Computed values

Crystal  Space group  Case  Theory  Remark  Result
zinc-blende CSi  -  point defect Te_C, net charge +1, 1 unpaired e⁻, 1E20 defects/cc, free-carrier scattering omitted  r2SCAN + T-matrix and Boltzmann transport  this method missed its lab check on dopants that give free carriers; the defect's scattering is probably a little low; leaves out scattering by the defect's spin or reorientation; may not be converged in the phonon mesh  300 K lattice thermal conductivity with phonon MFPs boundary-limited to 20 nm 29.1 W/(m K); 300 K lattice thermal conductivity with phonon MFPs boundary-limited to 100 nm 61.6 W/(m K); 300 K lattice thermal conductivity with phonon MFPs boundary-limited to 1000 nm 94.9 W/(m K)
wurtzite AlN  P63mc, No. 186  point defect P_i, -1 charge state, 1 × 10²⁰ defects per cm³, excluding scattering by free carriers, isotropic average  HSE06 (partly with r2SCAN force constants) + T-matrix and Boltzmann transport  the same calculation in r2SCAN missed its lab check on dopants that give free carriers; the defect's scattering is probably a little low  κL (300 K, massless defect, IFC perturbation only) 99.2 W/(m K)
zinc-blende GaAs  F-43m  Sr on Ga's site, charge -1, Sr relaxed off the site, no free-carrier scattering, 1e20 defects/cm³  HSE06 (partly with r2SCAN force constants) + T-matrix and Boltzmann transport  the same calculation in r2SCAN missed its lab check on dopants that give free carriers; the defect's scattering is probably a little low; from a small supercell, whose images affect the defect strongly  300 K lattice thermal conductivity with phonon MFPs boundary-limited to 20 nm 5.19 W/(m K); 300 K lattice thermal conductivity with phonon MFPs boundary-limited to 100 nm 9.05 W/(m K); 300 K lattice thermal conductivity with phonon MFPs boundary-limited to 1000 nm 12.9 W/(m K)
bixbyite In2O3  Ia-3  vacancy on O's site, neutral  HSE06 (partly with r2SCAN force constants) + T-matrix and Boltzmann transport  the same calculation in r2SCAN missed its lab check; a lower structure may have been missed; this charge state may not be the stable one  lattice heat conductivity for 1 × 10¹⁷ defects per cubic centimetre at 300 K 12.7 W/(m K); κ_lat(300 K) at a defect concentration of 1×10¹⁸ cm⁻³ 12.7 W/(m K); 300 K lattice thermal conductivity at a defect density of 1E19 cm-3 12.1 W/(m K); lattice thermal conductivity (LTC) with 1 × 10^20 defects/cm^3 at T = 300 K 9.56 W/(m K); κph (T = 300 K, n_def = 1 × 10²¹ cm⁻³) 5.59 W/(m K)